Calculations on Cu transport along the (11-24)/[1-100] symmetric tilt grain boundary in hexagonal close-packed Ru with PBEsol (remark: the same calculation in r2SCAN missed its lab check) yield a relative stability of substitutional Cu (energy above the lowest-energy Cu state there) of 0.00 eV, a relative energy of the substitutional Cu–vacancy pair on Ru sites, referenced to the most stable Cu state there of 1.51 eV and a Cu interstitial(cy) energy relative to the Cu ground-state configuration there of 0.45 eV.